Computed values

At the r²SCAN+rVV10 shifted to the HSE06 gap level, CsLi2Br3 [Immm, No. 71] shows an a-axis refractive index at 589 nm of 1.76, a refractive index for 589 nm light polarised parallel to the b-axis of 1.77 and a refractive index nc at 589 nm of 1.75.